Calculated properties

With Boltzmann equation in the hybrid HSE06, we obtain for FeCrF6 (P312) (temperature: 300) a mean width of the phonons, as a share of their frequency, at 300 K by the Boltzmann equation in HSE06 of 1.48 % and a share of the lattice thermal conductivity that is tunnelling between modes at 300 K by the Boltzmann equation in HSE06 of 2.35 %.
Calculations on tetragonal GaPt2Zn (P4/mmm, No. 123) with optB86b-vdW yield a formation energy of -0.55 eV per atom.